Simulation summary

When rhombohedral KInI3 (potassium indium iodide) (R3, no. 146) is calculated with DFT-HSE06, the a is 8.537 Å, the c-axis lattice parameter is 21.78 Å, the mass per unit volume is 3.875 g cm⁻³, the avg. NN distance rNN is 3.109 Å and the average distance from I to its 4 nearest neighbors is 3.400 Å. We ran DFT-r2SCAN on AuAg14Bi (Amm2) and found that its a is 9.578 Å, its length of lattice vector b is 5.922 Å and its c-axis lattice parameter is 10.22 Å. We ran DFT-r2SCAN on a Ni-on-Fe substitution (Ni_Fe) (site 3 of 4) in trigonal Fe-Co compound Fe4Co (P-3m1, no. 164) (Ni doping level: 4.17%) and found that its a is 2.433 Å, its c-axis lattice parameter is 19.31 Å and its lattice volume change on a per-atom basis is 0.199 %. We ran DFT-r2SCAN on La3Pd (Pnma) and found that its a is 7.338 Å, its length of lattice vector b is 10.39 Å, its c-axis lattice parameter is 6.773 Å, its mass per unit volume is 6.731 g cm⁻³, its avg. NN distance rNN is 2.989 Å and its minimum nearest-neighbour distance is 2.983 Å.